First-principles data

Calculations on the reaction O-H* + HfCl4 → O-HfCl3* + HCl at a full inhibitor layer of 1,2,4-triazole (bound by triazole + OH* → C2H2N3* + H2O; 3.4 per nm²), less one molecule per cell, on amorphous SiO2 with 4.1×10¹⁴ OH/cm² (1.45 nm² supercell, gas pressure 10 Pa) with transition-state theory on rev-vdW-DF2//r2SCAN+rVV10 (remark: not checked against measurements; one patch of a glass that a learned potential made; the slab has a lower form; with estimated vibrations) yield a log10 of net reaction events per site per second at 150 °C, disregarding competing reactions of 3.5, a log10 of net reaction events per site per second at 250 °C, disregarding competing reactions of 4.0 and a log10 of net reaction events per site per second at 350 °C, disregarding competing reactions of 3.6.